{"compound": "Si(OH)3 + Cl⁻ channel of DEA to gaseous SiCl(OH)3", "method": "B2GP-PLYP-D3(BJ)//ωB97X-D3(BJ)", "remark": "not checked against measurements", "0 K thermochemical limit for the reaction [eV]": 1.49}